Computed values

transition-state theory with Eckart tunneling on ωB97M-V//ωB97X-D3(BJ) predicts that the gas-phase reaction CH3CH2SH + SiCl(OSiH3)3 → HCl + Si(OSiH3)3(SCH2CH3) (second reactant: a molecular model of a chloride; surface modeled: silica) (remark: not checked against measurements) has a log10 of the reaction probability per collision (100 °C, high-pressure limit) of -23.0, a log10 of the reaction probability per collision (200 °C, high-pressure limit) of -19.8, a log10 of the reaction probability per collision (300 °C, high-pressure limit) of -17.7 and a log10 of the reaction probability per collision (400 °C, high-pressure limit) of -16.1. HSE06 on r2SCAN geometries predicts that an O atom (bonded to 2 In, 1 Ga and 1 Zn; 3.54 Å from the defect) at an O vacancy (charge 0; the missing O was bonded to 3 In and 1 Zn; nearest metals In at 1.3 Å, In at 2.1 Å, Zn at 2.2 Å, In at 2.9 Å and Ga at 3.0 Å) in InGaZnO₄ in the amorphous phase (remark: such values missed their lab check; a learned potential made the glass) has a quadrupole coupling C_Q of ¹⁷O of 1.70 MHz. HSE06-D3(BJ)//r2SCAN+rVV10 gives the etch step *HfF2 + *O + HF(g) → *HfF2-F + *O-H (HF splitting its H-F bond; once the site has reacted with 2 HF) on bare monoclinic HfO2(-111) (1.31 nm² cell) (remark: not checked against measurements) an adsorption energy before reaction (negative if bound) of -1.18 eV. PBE0-D3(BJ)//ωB97X-D3(BJ) predicts that the gas-phase formation of Ir(C₂H₅)(CO)₃ and Zn(C₂H₅)Cl from IrCl(CO)₃ and Zn(C₂H₅)₂ via ligand exchange (remark: not checked against measurements) has a reaction enthalpy at 298 K of -49.7 kJ/mol. transition-state theory on rev-vdW-DF2//r2SCAN+rVV10 (no better than guessing on published processes) gives the initial uptake of tricarbonyl(trimethylenemethane)ruthenium after the inhibitor butylphosphonic acid (100 Pa; a full layer wherever it stays) on bare Ru(0001) against ZrO₂(1̄11) (monoclinic, hydroxylated, 4.5 bridging OH per nm²) (partial pressure of the precursor: 10 Pa) (remark: this method missed its lab check on sticking probabilities; first steps on ideal surfaces, not a film's selectivity; this approach missed its lab check on selectivity; uptake on Ru(0001) is rough; uptake on ZrO2 is rough) a log10 of the uptake rate on Ru(0001) over that on ZrO2 (150 °C) of -42.5 and a log10 of the uptake rate on Ru(0001) over that on ZrO2 (250 °C) of -34.7. ωB97M-V/SMD//B3LYP-D4 gives Ti-O bond breaking by H₂PO₄⁻(aq) in TiO₂ modeled as a Ti(OH)₃-OTi(OH)₃ cluster (1 M etchant, 3 more waters treated explicitly, bond from the metal to the incoming group forms first) (remark: this method missed its lab check; includes the metal's uptake of water; the metal may hold too few waters; forms with a further bridge, which can be much lower, were left out) a Gibbs energy of the reactant complex relative to the separated reactants (25 °C) of -4.6 kJ/mol, a Gibbs energy of the first transition state relative to the separated reactants (Ti-O forms, 25 °C) of 0.3 kJ/mol, a Gibbs energy of the first intermediate relative to the separated reactants (with the bond whole and a new group other than water on the metal, 25 °C) of -21.3 kJ/mol, a Gibbs energy of the second transition state relative to the separated reactants (Ti-O forms, 25 °C) of -16.2 kJ/mol, a Gibbs energy of the second intermediate relative to the separated reactants (with the bond whole and a new group other than water on the metal, 25 °C) of -43.6 kJ/mol and a Gibbs energy of the third transition state relative to the separated reactants (2 H transfers, 25 °C) of 16.7 kJ/mol. LAK on r2SCAN geometries gives a Zn atom (neighbours O at 1.92, 2.00 and 2.02 Å; H at 1.61 Å; nearest metal Zn at 2.88 Å; 1.61 Å from the defect) at interstitial H (charge -1; as H on metal; nearest metals Zn at 1.6 Å, Zn at 1.6 Å, In at 2.7 Å, Zn at 3.1 Å and Zn at 3.2 Å) in non-crystalline In–Ga–Zn oxide with [In]:[Ga]:[Zn] = 1:3:6 (remark: such values missed their lab check; a learned potential made the glass; usually not the lowest form at this charge; includes a lasting rearrangement of the glass) a quadrupole coupling C_Q of ⁶⁷Zn of 10.8 MHz and a field-gradient asymmetry η of 0.86. r²SCAN predicts that the H interstitial in α-SnO (in the q = +1 charge state) (remark: such values missed their lab check) has an initial-state O 1s binding-energy shift from the perfect crystal (one atom 4.4 Å from the defect's centre) of 0.26 eV and an initial-state O 1s binding-energy shift from the perfect crystal (one atom 5.1 Å from the defect's centre) of 0.37 eV. B3LYP-D4/C-PCM with 12 explicit outer waters gives Co(NO₂)(H₂O)₄⁺ (aq) (octahedral, quartet, ligand bound by 2 O; ligand, in any protonation state: nitrite) a mean bond length from Co to the ligand's O of 2.210 Å, a mean bond length from Co to water of 2.102 Å, a number of hydrogen bonds donated to the outer waters of 8 and a number of hydrogen bonds accepted from the outer waters of 3. r2SCAN-D4//ωB97X-D3(BJ) gives the gas-phase dissociative electron attachment e⁻ + c-C4H2F4 → C4HF4 (SMILES FC1(F)[C]=CC1(F)F) + H⁻ (parent molecule: 3,3,4,4-tetrafluorocyclobutene) (remark: not checked against measurements) a thermochemical threshold energy at 0 K of 4.07 eV. HSE predicts that the Ta interstitial in α-AlF₃ has a distance from the Ta atom to its nearest neighbour, F (charge +5) of 1.87 Å, a distance from the Ta atom to its nearest neighbour, F (charge +4) of 2.00 Å, a distance from the Ta atom to its nearest neighbour, F (charge +3) of 2.07 Å, a distance from the Ta atom to its nearest neighbour, F (charge +2) of 2.02 Å, a distance from the Ta atom to its nearest neighbour, F (charge +1) of 2.11 Å and a distance from the Ta atom to its nearest neighbour, F (charge 0) of 1.97 Å. PW6B95-D3(BJ)//ωB97X-D3(BJ) gives the gas-phase ligand exchange GeCl4 + Al(N(CH3)2)3 → GeCl3N(CH3)2 + Al(N(CH3)2)2Cl (remark: not checked against measurements) a reaction enthalpy at 298 K of -49.3 kJ/mol. binary-encounter-Bethe (BEB) theory on Hartree-Fock orbitals with an ωB97M-V threshold predicts that gaseous GeH(NH2)3 (name: triaminogermane) (remark: not checked against measurements) has a peak total electron-impact ionization cross section of 11.1 Å² and an electron energy at the peak of the ionization cross section of 76 eV. r²SCAN gives W (space group Im3̄m) (stretched equally in all directions within (110), thickness unconstrained) a volume change (at 0.8% biaxial strain) of 1.0 %, a volume change (at 2% biaxial strain) of 2.4 %, a volume change (at 4% biaxial strain) of 4.6 %, a volume change (at 6% biaxial strain) of 6.8 % and a volume change (at 8% biaxial strain) of 8.7 %. transition-state theory on r2SCAN+rVV10 predicts that the reaction Ru(C6H6)(chd·H)* + H2 → RuH(C6H6)(chd·H)* + H* (with that H on an atom that held the fragment) on methylated amorphous SiO2 (a model of SiOCH), with 2.8 Si-CH3 and 1.4 OH per nm², carrying the product of O-H* + Ru(C6H6)(chd) → O-Ru(C6H6)(chd·H)* (surface cell area 1.45 nm², p = 10 Pa) (remark: not checked against measurements; a by-product's leaving isn't counted; a lower path may exist; a product has no bond to the surface, and might desorb; one patch of a glass that a learned potential made; other bonds change too; the product can fall back, so it assumes a further step that takes 1 s; the slab may have a lower form; with estimated vibrations) has a log10 of the net rate per site in s⁻¹, ignoring competing reactions (150 °C) of -12.5, a log10 of the net rate per site in s⁻¹, ignoring competing reactions (250 °C) of -9.6, a log10 of the net rate per site in s⁻¹, ignoring competing reactions (350 °C) of -8.1 and a log10 of the net rate per site in s⁻¹, ignoring competing reactions (450 °C) of -8.4. rev-vdW-DF2 predicts that CH₂NH₂ on Al-terminated Al₃Ta(110) (remark: this method missed its lab check) has a formation energy (against CH4(g), NH3(g) and H2(g)) of 0.31 eV. r²SCAN gives an In atom (neighbours O at 2.03, 2.08, 2.09 and 2.54 Å; nearest metal Ga at 3.05 Å; 1.94 Å from the defect) with the most spin in its sphere at an O vacancy (charge +1; the missing O was bonded to 2 In and 2 Zn; nearest metals In at 1.9 Å, Zn at 2.2 Å, In at 2.3 Å, Zn at 2.6 Å and In at 3.4 Å) in non-crystalline In–Ga–Zn oxide with [In]:[Ga]:[Zn] = 4:2:3 (remark: a learned potential made the glass; this form is never the stable one in HSE06) a net s spin on the atom (in its PAW sphere) of 0.080 electrons, a net p spin on the atom (in its PAW sphere) of 0.072 electrons and a net d spin on the atom (in its PAW sphere) of 0.006 electrons. r2SCAN+rVV10 gives F2 adsorbed on TiN(111), with a full layer of NH in the places of the next N (coverage 1.08 per nm², reacted: split into 2 × F (on Ti), 1 F-F bond opened) (remark: not checked against measurements; an idealized termination) a reactive adsorption energy from the gas (negative if exothermic) of -7.26 eV. r2SCAN+rVV10 gives Hf₀.₅Zr₀.₅O₂:Cd (Pca2₁, 3.12% cation-site substitution, 1.56% of O sites vacant for charge balance) (zero stress, one Zr₁₆Hf₁₅CdO₆₃ SQS supercell, coherent switching, oxygen moving across the cation planes, Pbcm pathway) (remark: this method missed its lab check; real films switch at far lower fields) an intrinsic coercive field from the path's steepest slope (forward) of 16.1 MV/cm and an intrinsic coercive field from the path's steepest slope (backward) of 16.1 MV/cm. transition-state theory on r2SCAN+rVV10 gives the reaction O-H* + Mo(PhEt)2 → O-Mo(PhEt)(PhEt·H)* (Mo(PhEt)2 = bis(ethylbenzene)molybdenum) at a full inhibitor layer of butylphosphonic acid (bound by BuPO3H2 + OH* → PC4H10O3* + H2O; 5.4 per nm²) on amorphous Al₂O₃ with 7.2×10¹⁴ OH/cm² (surface cell area 1.11 nm², p = 10 Pa) (remark: not checked against measurements; a surface atom is drawn up, over an unknown barrier; crowded by its periodic images; from a constrained structure, not a true saddle; one patch of a glass that a learned potential made; the final products' energy is unknown; the reference layer relaxed to a lower form; the slab has a lower form; with estimated vibrations) a log10 of the net rate per site in s⁻¹, ignoring competing reactions (150 °C) of -185.1, a log10 of the net rate per site in s⁻¹, ignoring competing reactions (250 °C) of -150.2 and a log10 of the net rate per site in s⁻¹, ignoring competing reactions (350 °C) of -126.5. HSE predicts that vacancy-assisted diffusion of substitutional F on N sites in GaN (path: the lowest for long-range travel within one plane, charge +3) (remark: the pair may not be bound; a rival form or path lies close; not checked against measurements) has a migration volume (positive if pressure raises the barrier) of 4.8 Å³, a slope of the migration barrier with tensile biaxial strain in the (001) plane of -94 meV/%, a slope of the migration barrier with tensile strain under uniaxial stress along [100] (minimum over orientations) of -50 meV/% and a slope of the migration barrier with tensile strain under uniaxial stress along [100] (maximum over orientations) of -14 meV/%. r²SCAN predicts that B-doped Si₃Ge (P-4m2, 1.5×10²¹ cm⁻³, 4.17% of Si sites substituted) (ordered alloy, periodic array of neutral dopants, site beside 4 Si, at the undoped r2SCAN lattice, site symmetry -42m) (remark: the same calculation in HSE06 missed its lab check; another form is close in energy, and other methods may prefer it) has a change from spin-orbit coupling in the optical effective mass (undoped host with as many holes in rigid bands) of 2 %. transition-state theory on optB88-vdW//r2SCAN+rVV10 gives the reaction OH* + aniline → NHPh* + H2O on hydroxylated hexagonal La2O3(0001), with 10.0 OH per nm² (1.20 nm² cell, gas at 10 Pa) (remark: not checked against measurements; the slab has a lower form; the surface has many forms, and lower ones may exist) a Arrhenius activation energy of desorption of the gaseous product (250 °C) of 1.27 eV and a log10 of the rate constant of desorption of the gaseous product in s⁻¹ (250 °C) of 4.6. a mean-field microkinetic model on rev-vdW-DF2 (worse than guessing on published processes) gives thermal ALD of Rh on Rh(111) from Rh(CH2CHCH2)(CO)2, then N2O (doses: 10 Pa for 2 s then 100 Pa for 10 s, with 5 s purges) (remark: this model missed its lab check; the model has no sink for the precursor's carbon, so any that stays limits growth; by-products leave only because the model's crowding weakens their binding; self-limited growth, with solid C favoured; not yet steady) a net Rh growth per cycle (200 °C) of 0.27 atoms/nm².